{"formula": "Na3Bi", "sg": "P-3c1", "xc": "r²SCAN", "a [Å]": 9.404, "cell parameter along the c axis [Å]": 9.627}
{"formula": "triclinic S5SeZr3", "sg": "P1, #1", "case": "bromine substituting for selenium, 1 of 4 replaced", "xc": "r²SCAN+D3(BJ)", "a [Å]": 3.682, "b [Å]": 5.946, "cell parameter along the c axis [Å]": 9.734, "mean dopant-site bond length (CN = 3) [Å]": 2.836, "relative change in volume per atom [%]": -0.077}
{"formula": "orthorhombic Pd12Sr", "sg": "Immm, #71", "case": "copper substituting for palladium (site 2 of 3), 1 of 24 replaced", "xc": "r²SCAN", "a [Å]": 5.224, "b [Å]": 9.092, "cell parameter along the c axis [Å]": 9.072, "mean dopant-site bond length (CN = 14) [Å]": 2.931, "relative change in volume per atom [%]": -0.477}
{"formula": "trigonal Mo2S5Te3W2", "sg": "P3m1, #156", "case": "bismuth substituting for tellurium (site 3 of 3), 1 of 9 replaced", "xc": "r²SCAN+D3(BJ)", "a [Å]": 3.293, "cell parameter along the c axis [Å]": 26.19, "mean dopant-site bond length (CN = 3) [Å]": 2.914, "relative change in volume per atom [%]": 0.078}
{"formula": "Mg2AgO6I", "sg": "R3", "xc": "r²SCAN", "a [Å]": 5.304, "cell parameter along the c axis [Å]": 14.51}
{"formula": "tetragonal BInN2", "sg": "I-42d, #122", "xc": "r²SCAN", "a [Å]": 4.512, "cell parameter along the c axis [Å]": 7.578}
{"formula": "cubic Co3NPd", "sg": "Pm-3m, #221", "case": "nickel substituting for palladium, 1 of 8 replaced", "xc": "r²SCAN", "a [Å]": 3.779, "mean dopant-site bond length (CN = 12) [Å]": 2.609, "relative change in volume per atom [%]": -0.840}
{"formula": "tetragonal NPuTe", "sg": "P4/nmm, #129", "xc": "rVV10", "a [Å]": 3.976, "cell parameter along the c axis [Å]": 7.757}
{"formula": "orthorhombic Co2LaPt3", "sg": "Cmmm, #65", "xc": "r²SCAN", "a [Å]": 5.016, "b [Å]": 9.735, "cell parameter along the c axis [Å]": 4.274, "volumetric mass density [g/cm^3]": 13.40, "average nearest-neighbor distance ⟨d_NN⟩ [Å]": 2.659, "average distance between Co and its 8 nearest neighbours [Å]": 2.592}
{"formula": "Mn3Al8CdSi", "sg": "Cm", "case": "middle pair", "xc": "r²SCAN", "a [Å]": 12.94, "b [Å]": 7.626, "cell parameter along the c axis [Å]": 7.774, "d_min(Cd–Cd) [Å]": 3.999}
{"formula": "monoclinic Ga4InN5", "sg": "Cm, #8", "case": "aluminum substituting for gallium (site 3 of 4), 1 of 12 replaced", "xc": "r²SCAN", "a [Å]": 10.76, "b [Å]": 3.234, "cell parameter along the c axis [Å]": 7.954, "mean dopant-site bond length (CN = 4) [Å]": 1.902, "relative change in volume per atom [%]": -0.595}
{"formula": "tetragonal Au4La3Sr", "sg": "P4/mmm, #123", "xc": "r²SCAN", "a [Å]": 5.351, "cell parameter along the c axis [Å]": 7.533}